Computed values

AlIrO4 in I41md by DFT (LDA) -> calculated band gap 0.00 eV
Cl5Cs2GeI in I4mm by PET-MAD-S 1.6+D3(BJ) (machine-learned potential) -> V/N 31.7 Å³/atom
PtWZr6 in I4/mmm, -2.4% axial strain along [110] at fixed cross-section by PET-MAD-S 1.6 (machine-learned potential) -> E(ε) − E(0) 6.472 meV/atom, σ_uniaxial (tensile > 0) -4.184 GPa
Au3GeSr2 in R-3m, (0001)-plane biaxial strain: +1.5%, cell clamped out of plane by hybrid DFT (HSE06) (remark: without LO-TO splitting) -> highest-frequency Γ mode without LO–TO splitting 133 cm^-1